{"formula": "Ho₈Rh₅C₁₂", "sg": "C2/m, No. 12", "xc": "r²SCAN", "volume [Å3/atom]": 14}